DFT results

Calculations on BC2N (Pmm2) (under biaxial strain of -0.75% in the (100) plane) with GGA-PBE yield a longest C–X distance (X = first-shell neighbor) of 1.579 Å and a strain along the (100) plane normal of 0.130 %.
Calculations on GeSi3C4 (Pmm2) (at 2 GPa) with r2SCAN+rVV10 yield a longest C–X distance (X = first-shell neighbor) of 1.683 Å and a volume change of -2.514 %.
Calculations on IrCS4 (P21/c) (-1.5% uniaxial strain along [100]) with GGA-PBEsol yield a longest C–X distance (X = first-shell neighbor) of 1.570 Å and a mean ε_trans of 0.171 %.
Calculations on Si2CSn (Pmm2) (at 12 GPa) with GGA-PBE yield a longest C–X distance (X = first-shell neighbor) of 1.867 Å and a volume change of -9.579 %.
Calculations on Si2CGe (Pmn2_1) (under biaxial strain of +1.5% in the (001) plane) with GGA-PBEsol yield a longest C–X distance (X = first-shell neighbor) of 1.998 Å and a strain along the (001) plane normal of -1.266 %.
With GGA-PBE, we obtain for SnSi5C6 (Cm) (under biaxial strain of -2% in the (001) plane) a longest C–X distance (X = first-shell neighbor) of 2.121 Å and a strain along the (001) plane normal of 0.497 %.
Calculations on orthorhombic dimolybdenum carbide with DFT-LDA yield a longest C–X distance (X = first-shell neighbor) of 2.100 Å.
Calculations on Ge2SiC (Pmm2) (at 9 GPa) with GGA-PBEsol yield a longest C–X distance (X = first-shell neighbor) of 1.980 Å and a volume change of -7.152 %.
Calculations on Ti4CN3 (Cmmm) (+0.8% [001] uniaxial strain) with GGA-PBE yield a longest C–X distance (X = first-shell neighbor) of 2.131 Å and a mean ε_trans of -0.176 %.
Calculations on HfTi3CN (Amm2) (-1% uniaxial strain along [100]) with GGA-PBEsol yield a longest C–X distance (X = first-shell neighbor) of 2.230 Å and a mean ε_trans of 0.227 %.
Calculations on Nb3CN2 (C2/m) (under biaxial strain of -0.75% in the (001) plane) with GGA-PBEsol yield a longest C–X distance (X = first-shell neighbor) of 2.192 Å and a strain along the (001) plane normal of 0.573 %.
With GGA-PBE, we obtain for Hf2Ti3B2C3 (Cm) (under biaxial strain of +0.5% in the (010) plane) a longest C–X distance (X = first-shell neighbor) of 2.348 Å and a strain along the (010) plane normal of -0.210 %.